First-principles data

| Compound | Symmetry | Case | Functional | Remark | Fermi-contact hyperfine coupling a for silicon-29 [MHz] | Axial spin-dipolar term b of the ²⁹Si A-tensor (A∥ = a_iso + 2b) [MHz] |
|---|---|---|---|---|---|---|
| HfSiO4 | I4_1/amd | nickel atom occupying a hafnium lattice site (Ni(Hf)), charge -2, spin 1, about C2v symmetry, nucleus: Si with 4 O at 1.61 to 1.63 Å, 2.71 Å from the atom with the most spin | DD-PBE0 on HSE06 geometries | the isotropic part lacks core polarization | 1.76 | -0.68 |
| 4H-SiC | - | mercury atom occupying a silicon lattice site (Hg(Si)), 4H polytype, charge +1, spin 3/2, on the hexagonal site of Si, about C3v symmetry, nucleus: Si with 4 C at 1.86 to 1.88 Å, 1.86 Å from the atom with the most spin, mean of 3 alike, the lower in isotropic coupling's size of 2 such | r²SCAN on HSE06 geometries | the isotropic part lacks core polarization | 5.64 | -0.24 |
| β-Si3N4 | P63/m | C on Si's site next to Mg on Si's site, charge -1, spin 1/2, about C1 symmetry, nucleus: Si with 4 N at 1.70 to 1.75 Å, 1.7 Å from the atom with the most spin | DFT-HSE06 | the isotropic part lacks core polarization | 27.1 | -0.96 |
| cubic Y2O3 | - | vacancy–silicon defect pair (v(O)–Si(Y)), charge +2, spin 1/2, on the Y site with 6 O at a mean 2.28 Å, about C1 symmetry, nucleus: Si with 4 O at 1.68 to 1.69 Å, part of the defect, 3.74 Å from the atom with the most spin | DD-PBE0 on HSE06 geometries | the isotropic part lacks core polarization | 3.19 | -0.30 |
| HfO2 | Pca2_1 | silicon–scandium defect pair (Si(Hf)–Sc(Hf)), charge -2, spin 1/2, about C1 symmetry, nucleus: Si with 3 O at 1.68 to 1.70 Å, part of the defect and with the most spin | DFT-HSE06 | the electron may be partly the host's own; the isotropic part lacks core polarization | -1690 | -59.4 |
| diamond cubic Si | Fd-3m | Ge on Si's site next to interstitial Cu, charge 0, spin 1/2, about C2v symmetry, nucleus: Si with 4 Si at 2.36 Å, 4.71 Å from the atom with the most spin, mean of 2 alike | PBEsol on HSE06 geometries | probably depends on the cell's size; the isotropic part lacks core polarization | -27.8 | -0.25 |
| α-quartz SiO2 | P3_221 | magnesium–germanium defect pair (Mg(Si)–Ge(Si)), charge -1, spin 1/2, about C1 symmetry, nucleus: Si with 4 O at 1.61 to 1.63 Å, 3.76 Å from the atom with the most spin | DFT-HSE06 | HSE06, which gave the structure, may spread the hole too far; the isotropic part lacks core polarization | 18.4 | -1.52 |
| zinc-blende SiGe | F-43m | zinc at an interstitial site (Zn(i)), an ordered alloy, charge +1, spin 1/2, about Td symmetry, nucleus: Si with 4 Ge at 2.40 Å, 9.91 Å from the atom with the most spin, mean of 12 alike | DFT-HSE06 | the isotropic part lacks core polarization | -3.37 | -0.38 |
| sinoite (Si2N2O) | - | fluorine–aluminum defect pair (F(O)–Al(Si)), charge -1, spin 1/2, about C1 symmetry, nucleus: Si with 1 O at 1.63 Å and 3 N at 1.71 to 1.73 Å, 3.1 Å from the atom with the most spin | DFT-HSE06 | this charge is never the stable one; the isotropic part lacks core polarization | -33.8 | -2.63 |
| wurtzite AlN | P6_3mc | zirconium–silicon defect pair (Zr(Al)–Si(Al)), charge 0, spin 1, about C1 symmetry, nucleus: Si with 4 N at 1.71 to 1.79 Å, part of the defect, 3.2 Å from the atom with the most spin | PBEsol on HSE06 geometries | the isotropic part lacks core polarization | -24.8 | 0.86 |